DFT results

| formula | case | theory | remark | E − EV of amorphous InGaZn4O7 for the vertical +1 → +2 transition [eV] | Franck-Condon shift in the final state of the +1 → +2 charge transition [eV] | ΔQ (+2/+1) [amu^½ Å] |
|---|---|---|---|---|---|---|
| interstitial C near the interface of amorphous Al2O3 on amorphous InGaZn4O7 | 1.3 Å into the amorphous Al2O3 from interface 2, bonded to 2 O + 1 Zn at charge +2, bonded to 1 Al + 1 In + 2 O at charge 0 | HSE06 | one site in one model; one charge is only metastable; includes a wider rearrangement of the stack; not converged with the cell's size; its depth differs with its charge; this method missed its lab check; includes rebonding | 0.42 | 2.74 | 24.7 |